Computed values

- thermal ALD of Ru on Ru(10-15) from Ru(acac)3, then SiH4, doses: 10 Pa for 2 s then 100 Pa for 10 s, with 5 s purges, acac: acetylacetonate: a mean-field microkinetic model on RPBE//rev-vdW-DF2 (worse than guessing on published processes) (remark: this model missed its lab check; every site acts as a step edge in the model; the precursor already loosens a ligand as it lands; the model has no sink for the precursor's carbon, so any that stays limits growth; saturation is unsure, as dense layers rebuild the surface; no growth of Ru, with solid Ru2Si3 favoured; that may be false, as this functional puts deposition too far uphill) net Ru growth per cycle (100 °C) 0.00 atoms/nm², net Ru growth per cycle (200 °C) 0.00 atoms/nm², net Ru growth per cycle (300 °C) 0.00 atoms/nm², net Ru growth per cycle (400 °C) 0.00 atoms/nm²
- α-Al2O3 [R-3c], vacancy of Al, charge +3, spin 2, about C1 symmetry, nucleus: O with 3 Al at 1.88 to 1.96 Å, with the most spin, mean of 3 alike: PBEsol on HSE06 geometries (remark: a lower, rearranged state exists; the state is in doubt; the ground state is unsure) isotropic ¹⁷O hyperfine coupling a -7.56 MHz, axial ¹⁷O hyperfine coupling b (A∥ = a + 2b) -22.3 MHz, quadrupole coupling eQVzz/h of ¹⁷O -8.40 MHz, net spin on the atom (in its Voronoi cell) 0.624 electrons
- pseudomorphic Re on Zr(0001), 2 monolayers: r2SCAN+rVV10 (remark: the slab's magnetism may be an artefact) work function 4.63 eV, shortest distance from the first layer to substrate Zr 2.97 Å, magnitude of the top layer's Hirshfeld spin moment per atom 0.00 μB, top layer's d-band centre relative to the Fermi level -1.31 eV
- shorted metal-ferroelectric-metal structure of Pca2_1 Hf0.5Zr0.5O2(001) with Nb(110) as top and bottom electrodes, single-domain cation-ordered film of 8 cation layers, sharp interfaces, bcc Nb electrodes strained to the film lattice, P relative to cubic fluorite: PBEsol on r2SCAN+rVV10 geometries (remark: the same calculation in r2SCAN+rVV10 missed its lab check; includes any change in the interface's bonding) change in the electron barrier on polarization switching (pointing away from the electrode minus toward it) 0.19 eV
- conversion of Al(CH3)* + H* to Al* + CH4* over the rhodium (211) surface: rev-vdW-DF2 (remark: this method missed its lab check) activation barrier from the separately adsorbed reactants 1.17 eV
- surface reaction MoOCl4_ads → MoCl4_ads + O_ads on Mo(110) with 7.1 × 10¹⁴ cm⁻² of preadsorbed CH3, slab area 1.12 × 10⁻¹⁴ cm² per cell: harmonic transition-state theory on r2SCAN+rVV10//rev-vdW-DF2 (remark: the same calculation in rev-vdW-DF2 missed its lab check on clean surfaces' barriers; the barrier may be too high, as the path starts above the reactants' lowest state; the layer rearranges into a higher form than its reference, and a lower one may exist; may be too fast, as any rise to the separated fragments isn't counted) log10 of the reaction probability per collision from the gas (300 °C, if the layer doesn't block it) 0.0
- complexation equilibrium [Zn(C2H4NO2)(H2O)4]⁺ + C2H4NO2⁻ ⇄ [Zn(C2H4NO2)2(H2O)2] + 2 H2O in water, ligand, in any protonation state: glycinate: ωB97M-V/C-PCM//B3LYP-D4 with no outer waters (remark: the same calculation in ωB97M-V/SMD missed its lab check) log10 of the binding constant at 25 °C 14.3
- a-In-Zn-O (cation ratio In:Zn = 5:1), In atom (bonded to 6 O; 2.85 Å from the defect) at interstitial H (charge +1; as a hydroxyl; nearest metals In at 2.5 Å, In at 2.7 Å, In at 2.8 Å, In at 2.8 Å and In at 2.9 Å): r2SCAN meta-GGA (remark: such values missed their lab check, which had only other elements; a learned potential made the glass) quadrupole coupling C_Q of ¹¹⁵In -219 MHz, field-gradient asymmetry η 0.72
- single gas-phase pair of neutral F and Lu atoms, lowest state found, referenced to the free atoms: scalar-relativistic r2SCAN (remark: not checked against measurements) interaction energy (0.5 Å apart) 926.7 eV, interaction energy (0.6 Å apart) 502.8 eV, interaction energy (0.7 Å apart) 277.5 eV, interaction energy (0.8 Å apart) 156.9 eV, interaction energy (0.9 Å apart) 90.83 eV, interaction energy (1 Å apart) 53.44 eV
- Ga2O3 (amorphous), O atom (bonded to 3 Ga; to 4 Ga without the defect; 3.32 Å from the defect) at interstitial H (charge +1; as a hydroxyl; nearest metals Ga at 2.5 Å, Ga at 2.6 Å, Ga at 2.9 Å, Ga at 3.0 Å and Ga at 3.3 Å): HSE06 on r2SCAN geometries (remark: such values missed their lab check; a learned potential made the glass) quadrupole coupling C_Q of ¹⁷O 2.94 MHz
- wurtzite Al0.75Sc0.25N doped with 16.7% Y on the cation sites, Al28Sc12Y8N48 SQS (one configuration), (0001) film strained biaxially by +2%, homogeneous +P to -P or reverse switching through the layered hexagonal structure: r2SCAN+rVV10 volume per cation site (at the transition state) 23.05 Å³, c/a ratio (at the transition state) 1.333, calculated band gap (at the transition state) 1.68 eV
- InGaZnO4 (amorphous), O atom (bonded to 2 In, 1 Ga and 1 Zn; 2.78 Å from the defect) at an O vacancy holding one H (charge +1; as H on metal; the missing O was bonded to 3 In and 1 Zn; nearest metals Zn at 1.8 Å, In at 2.2 Å, In at 2.3 Å, In at 2.5 Å and Zn at 3.0 Å): r2SCAN meta-GGA (remark: such values missed their lab check; a learned potential made the glass) quadrupole coupling C_Q of ¹⁷O 1.88 MHz, field-gradient asymmetry η 0.41
- amorphous oxide with a metal composition of In:Ga:Zn = 1:3:6, Ga atom (neighbours O at 1.78, 1.78 and 1.86 Å; nearest metal Zn at 3.03 Å; 1.82 Å from the defect) with the most spin in its sphere at an O vacancy (charge +1; the missing O was bonded to 1 Ga and 3 Zn; nearest metals Ga at 1.8 Å, Zn at 1.9 Å, Zn at 2.1 Å, Zn at 2.6 Å and Zn at 3.3 Å): r2SCAN meta-GGA (remark: not checked against measurements; a learned potential made the glass; this method's Ga and In couplings were 30 to 70% too small in two measured radicals; the isotropic part lacks core polarization; this form is never the stable one in HSE06) isotropic ⁶⁹Ga hyperfine coupling 578 MHz, principal ⁶⁹Ga hyperfine value (smallest in size) 536 MHz, principal ⁶⁹Ga hyperfine value (middle in size) 541 MHz, principal ⁶⁹Ga hyperfine value (largest in size) 659 MHz
- isolated Ir adatom on a monolayer of Rh grown pseudomorphically on Ir(111): RPBE (remark: the same calculation in r2SCAN+rVV10 missed its lab check on metal adatoms; the added element's arrangement is assumed) adsorption energy from the free atom (negative if bound) -4.384 eV
- the aqueous oxidation of the Si-Sn bond of Si(OH)3-SnH3 (a cluster model of SiGeSn) by peracetic acid, 3 further explicit waters, etchant at 1 mol/L, multistep oxidation: ωB97M-V/C-PCM//B3LYP-D4 (remark: this method missed its lab check) Gibbs energy of the reactant complex relative to the separated reactants (25 °C) 22.8 kJ/mol, Gibbs energy of the first transition state relative to the separated reactants (Si-O forms, 25 °C) 73.0 kJ/mol, Gibbs energy of the first intermediate relative to the separated reactants (adduct, 25 °C) 58.7 kJ/mol, Gibbs energy of the second transition state relative to the separated reactants (Si-Sn breaks and H transfer, 25 °C) 58.8 kJ/mol, Gibbs energy of the second intermediate relative to the separated reactants (with the bond broken and a new group on the center, 25 °C) 42.3 kJ/mol, Gibbs energy of the third transition state relative to the separated reactants (Sn-O forms and O-O breaks, 25 °C) 62.7 kJ/mol
- bulk Y2O3 [Ia-3], etch reaction 1/2 Y2O3(s) + 3 H(Me2amd)(g) → Y(Me2amd)3(g) + 1.5 H2O(g) (Me2amd = N,N'-dimethylacetamidinate): ωB97M-V//r2SCAN+rVV10 (remark: only r2SCAN+rVV10 has a lab check's verdict) overall reaction energy per atom removed 2.20 eV
- monoclinic ZrO2(-111), hydroxylated (4.5 bridging OH per nm²), reaction C3H9Si* + H2O → C3H10OSi + H* at a full inhibitor layer of (dimethylamino)trimethylsilane (bound by SiMe3(NMe2) + H* → SiC3H9* + C2H7N; 3.0 per nm²), in-plane cell area 1.33 nm², pressure of the gas 10 Pa: transition-state theory on r2SCAN+rVV10 (remark: this method missed its lab check on layers' densities and losses; a lower path may exist; with estimated vibrations) log10 of the net rate per site in s⁻¹, ignoring competing reactions (150 °C) -5.6, log10 of the net rate per site in s⁻¹, ignoring competing reactions (250 °C) -4.5, log10 of the net rate per site in s⁻¹, ignoring competing reactions (350 °C) -3.8, log10 of the net rate per site in s⁻¹, ignoring competing reactions (450 °C) -3.3
- the reaction AlH2(dmap)* → AlH2* + dmap* on Al-terminated θ-CuAl2(001), dmap: 1-dimethylamino-2-propoxide: harmonic transition-state theory on r2SCAN+rVV10//rev-vdW-DF2 (remark: the same calculation in rev-vdW-DF2 missed its lab check on barriers; DFT didn't follow the whole path) log10 of the forward rate constant in s⁻¹ (200 °C) -3.2, log10 of the forward rate constant in s⁻¹ (300 °C) -0.3, log10 of the forward rate constant in s⁻¹ (400 °C) 1.7, log10 of the backward rate constant in s⁻¹ (300 °C, per site at unit coverages) 1.0, log10 of the reaction probability per collision from the gas (300 °C) 0.0
- gaseous Pt(CH3)3Cp: ωB97X-D3(BJ) dipole moment 1.34 D
- H2/CoSi2(111) (Si-terminated, Si precoverage 13.5 nm⁻²), slab area 1.12 × 10⁻¹⁴ cm² per cell: rev-vdW-DF2 (remark: this method missed its lab check on clean surfaces) adsorption energy (negative if bound) -0.07 eV, change in adsorption energy from the clean surface (positive if weaker) -0.02 eV
- orthorhombic titanium disilicide (TiSi2) [Fddd], Si self-interstitial, lattice parameters ordered a < b < c: r2SCAN meta-GGA (remark: a host atom left its site as it relaxed; another form has nearly the same energy) relaxation volume (192-site supercell) 18.3 Å³, distance from the defect atom to the nearest Si atom 2.24 Å, Bader charge of the Si defect atom -0.81 e
- added La atom in a-Si:H (H content 10 at.%), E_F at midgap: HSE06 on r2SCAN geometries (remark: not checked against measurements; a learned potential made the glass) most stable charge state 1 e
- cubic wolfram (W) [Im-3m], free-standing 1.01 nm diameter [100] nanowire, 16 atoms/cell: PBEsol + non-self-consistent spin-orbit coupling on rescaled r2SCAN geometries density of states at the Fermi level 0.954 states/(eV atom)
- trisilicon tetranitride (Si3N4), recoiling N atom, β-Si3N4-type cell of 182 atoms at 0 K, single simulation with 17.2 eV transferred to an atom on a triad axis and bound to 3 Si atoms, momentum transfer ∥ [-0.01 0.26 -0.26 -1], 64° from the direction toward a bonded atom, along a line at a perpendicular distance of 1.5 Å from the N atom 2.4 Å in front: RPBE on r2SCAN geometries (remark: not checked against measurements) potential energy over the perfect crystal's (at the trajectory's highest frame) 13.14 eV